First-principles data

Task: estimate the r²SCAN result for Co5MnSe8 in F-43m.
Answer: electron band mass 0.99 m_0